Cl-passivated Si(001)-(2×1) with +3.0% biaxial in-plane strain, reaction H2(g) + Cl* → H* + HCl(g) (exchange with a surface group; the two bonds swap partners) at a surface Si atom, lateral cell area of 2.51 nm²
functional: transition-state theory on rev-vdW-DF2//r2SCAN+rVV10
remark: not checked against measurements
log10 of the rate in s⁻¹ per unoccupied site for gas-phase reactant at 1 Torr crossing the barrier at 400 °C: -9.4
log10 of the rate in s⁻¹ per unoccupied site for gas-phase reactant at 1 Torr crossing the barrier at 600 °C: -6.3
log10 of the rate in s⁻¹ per unoccupied site for gas-phase reactant at 1 Torr crossing the barrier at 800 °C: -4.3
log10 of the rate in s⁻¹ per unoccupied site for gas-phase reactant at 1 Torr crossing the barrier at 1000 °C: -2.9

gas-phase electron-impact dissociative ionization GaH2I + e⁻ → I⁺ + GaH2 + 2e⁻
functional: r2SCAN-D4//ωB97X-D3(BJ)
remark: not checked against measurements
thermochemical threshold at 0 K: 13.66 eV

β-Si3N4(0001) surface with 6.0 NH2 and 6.0 NH groups per nm², surface N atom (bonded to H and Si, and to Si of the adsorbate; accepting an H bond from N, donating an H bond to N; level with the adsorbate-free surface's top heavy atom) beside the adsorbed product of the step N-H* + SiPh(OMe)3 → N-SiPh(OMe)2* + MeOH, surface coverage 0.67 nm⁻²
functional: HSE06 ΔSCF on r2SCAN+rVV10 geometries
remark: its lab check passed, but had no case like this; the product may have lower forms
EB(N 1s) (adsorbate-free surface E_vac = 0, calibrated to one experimental line): 401.39 eV
N 1s relative binding energy (substrate line set to zero): 0.96 eV

bare tungsten(110), bis(ethylbenzene)molybdenum adsorbed on a full inhibitor layer of trimethoxy(propyl)silane (bound by Si(nPr)(OMe)3 → SiC5H13O2* + CH2O* + ½ H2; 2.0 per nm²), A = 1.48 nm², P = 10 Pa
functional: transition-state theory on optB88-vdW//r2SCAN+rVV10
remark: not checked against measurements; the reference layer relaxed to a lower form; with estimated vibrations
lg θeq for molecular adsorption at 250 °C, with no reactions considered: -5.0

reaction AlH3(N(CH3)3)(g) + 1/2 [RhCl3]2(g) → RhAl(s) + N(CH3)3(g) + 3 HCl(g)
functional: optB88-vdW//rev-vdW-DF2
remark: this method missed its lab check, putting depositions too far uphill
reaction energy (electronic): -3.42 eV
reaction free energy ΔG(T = 200 °C, pi = 1 bar for each gas): -4.90 eV
reaction free energy ΔG(T = 300 °C, pi = 1 bar for each gas): -5.19 eV
reaction free energy ΔG(T = 400 °C, pi = 1 bar for each gas): -5.48 eV

rhombohedral yttrium oxyfluoride [R-3m], Mg_Y center
functional: HSE06
remark: the carriers may be the host's own; a charge may not be stable; the host's gap may be too narrow; not checked against measurements
(+1/+2) charge transition level above the VBM: 0.90 eV
(+1/+2) charge transition level below the CBM: 5.73 eV

N on O's site in amorphous InGaZnO4 (cooled at 3 K/ps), at an O site originally bonded to Ga at 1.89 Å, Ga at 1.89 Å, Ga at 1.92 Å
functional: HISS
remark: a learned potential made the glass; not checked against measurements, and a related check on crystals missed; a single hole may be bound too weakly; one site in one model; includes a lasting rearrangement of the glass
(0/+1) charge transition level below the CBM: 0.86 eV
(-1/0) charge transition level below the CBM: 1.28 eV
(0/+1) charge transition level above the VBM: 2.59 eV
(-1/0) charge transition level above the VBM: 2.17 eV

added Li atom in a-Al2O3, εF = Eg/2, referenced to the VBM
functional: PBEsol on r2SCAN geometries
remark: not checked against measurements; a learned potential made the glass
lowest-energy charge state: 1 e